Computed values

PBE+D3(BJ) run on ScSbSe2Te, isolated sheet, bilayer, 180° twist, Te on top of Se finished: bilayer E_bind per unit area = 0.268 J m-2
PET-OMat-S+D3(BJ) (machine-learned potential) run on Sb2SeTe2, isolated sheet, bilayer, parallel stacking, Se above subsurface Te finished: bilayer E_bind per unit area = 0.385 J m-2
DFT (r2SCAN) run on dithallium oxide, isolated sheet, bilayer, one layer rotated by 180°, Tl directly above Tl finished: bilayer E_bind per unit area = 0.059 J m-2
PBE+D3(BJ) run on indium(II) telluride, isolated sheet, parallel bilayer, Te-on-Te stacking finished: bilayer E_bind per unit area = 0.176 J m-2
PBE+D3(BJ) run on cadmium indium aluminum sulfide CdInAlS4, isolated sheet, parallel bilayer, S-on-S stacking finished: bilayer E_bind per unit area = 0.172 J m-2
PET-OMAD-S+D3(BJ) (machine-learned potential) run on MoSTe, isolated sheet, two monolayers in the same orientation, sulfur above molybdenum finished: bilayer E_bind per unit area = 1.083 J m-2
PBE+D3(BJ) run on SbGaSe2S, isolated sheet, bilayer, 180° twist, Se on top of Sb finished: bilayer E_bind per unit area = 0.344 J m-2
rev-vdW-DF2 run on tungsten(IV) telluride, isolated sheet, bilayer, 180° twist, Te on top of W (remark: doubtful) finished: bilayer E_bind per unit area = 0.378 J m-2